DFT results

We ran r²SCAN shifted to the HSE06 gap on thorium oxysulfide (P4/nmm) and found that its calculated absorption onset relative to the band gap is 1.35 eV, its direct absorption onset at α = 10 μm⁻¹ is 4.09 eV, its linear absorption coefficient (direct transitions, 589 nm) is 0.00 per μm and its ideal solar cell efficiency η (thickness L = 0.5 μm, direct absorption) is 1.5 %.